Compound	Symmetry	System	Theory	Average distance between the defect C atom and 4 neighboring O atoms [Å]	d(O–C) (4th shortest bond at the defect) [Å]
α-quartz silica	P3<sub>2</sub>21	O<sub>i</sub>-C<sub>Si</sub> associate, q = 0, point group C1	HSE06 at r2SCAN's lattice	1.380	1.399